Calculated properties

* wurtzite BP in P63mc, -3% biaxial strain in the (0001) plane, other dimensions held: DFT-r2SCAN mean distance to the closest neighbouring atom 1.911 angstrom, d_min(B–first shell) 1.911 angstrom, maximum first-shell B–neighbour separation r_max 1.964 angstrom